When the H<sub>i</sub>–La<sub>Hf</sub> complex in monoclinic hafnia [P2<sub>1</sub>/c, no. 14] (net spin moment: 1 μB for charge -1, 0 μB for charge -2, metastable defect configuration for charge -1) is calculated with DFT-r2SCAN (remark: one charge is never the lowest (negative U); such values missed their lab check), the emission width at 0 K (electron capture at charge -1) is 0.55 eV.